According to r2SCAN+rVV10, the etch step *AlCl + *O + HF(g) + H2O(g) → *AlCl-F + *O-H + H2O(g) (HF splitting its H-F bond over AlCl and O, with H2O as the proton's relay) on chlorinated α-Al2O3(0001), with 5.1 terminal Cl and 5.1 bridging OH per nm² (1.37 nm² cell) has a zero-point correction ΔE_ZPE to the adsorption energy of the co-adsorbed reactant pair of 0.19 eV and a zero-point vibrational energy (ZPVE) correction to the reaction energy, with reactants and products at infinite separation of 0.12 eV.

According to r2SCAN+rVV10, the etch step (*Si)3SiH + H2O(g) + NH3(g) → (*Si)3Si(OH) + H2(g) + NH3(g) (H2O replacing H, with NH3 as the proton's relay) on Si(111) with one H on each top Si atom (1.15 nm² surface cell) has a ΔZPE of co-adsorption of both reactants, pre-reaction of 0.15 eV and a ZPE(separated products) − ZPE(separated reactants) of -0.14 eV.

At the r2SCAN+rVV10 level, the etch step (*O)3SiBr + HF(g) + H2O(g) → (*O)3SiF + HBr(g) + H2O(g) (HF replacing Br, with H2O as the proton's relay) on α-cristobalite SiO2(101) with 4.9 single silanols per nm² (1.63 nm² cell) shows a zero-point correction ΔE_ZPE to the adsorption energy of the co-adsorbed reactant pair of 0.18 eV and a zero-point vibrational energy (ZPVE) correction to the reaction energy, with reactants and products at infinite separation of -0.03 eV.

According to r2SCAN+rVV10, the etch step (*N)3Si(NH2) + HF(g) + H2O(g) → (*N)3SiF + H2O(g) + NH3(g) (HF replacing NH2, with H2O as the proton's relay) on amorphous Si3N4 substrate covered with NH2 at 4.3 per nm² and NH at 4.3 per nm² (Si site, reactant r(Si-N) = 1.73, 1.73, 1.79, 1.79 Å, rupture of the 1.73 Å bond, A_cell = 1.16 nm²) (remark: one patch of a glass that a learned potential made; one site of one small amorphous model; the surface is metastable, as it has a lower form) has a zero-point correction ΔE_ZPE to the adsorption energy of the co-adsorbed reactant pair of 0.19 eV.

According to r2SCAN+rVV10, the etch step *Hf + *OH + HF(g) + H2O(g) → *Hf-F + H2O(g) + H2O(g) (HF turning OH into H2O, with H2O as the proton's relay) on hydroxylated monoclinic HfO2(-111), with 2.3 terminal OH, 2.3 bridging OH and 2.3 H2O per nm² (1.31 nm² cell) has a ΔZPE of co-adsorption of both reactants, pre-reaction of 0.17 eV and a ZPE(separated products) − ZPE(separated reactants) of -0.01 eV.